Calculated properties

TiTaVSi6 [P2], -1% (100) biaxial strain; r²SCAN; density of electronic states g(E) within roughly 0.2 eV on either side of the Fermi level: 0.271 states/eV per atom; E_strain: 4.155 meV per atom; average in-plane stress (tensile positive): -4.889 GPa